When hexagonal LuIrSn (space group P-62m, no. 189) (r2SCAN structure) is calculated with HSE06 + Boltzmann transport with a constant mean free path (remark: the same calculation in r2SCAN missed its lab check; so anisotropic that a polycrystal's value can lie far from the mean), the apparent carrier concentration from the magnitude of the mean Hall coefficient at 295 K is 1.46 ×10²² cm⁻³ and the Hall mobility per nm of mean free path at 295 K is 2.36 cm2/V·s.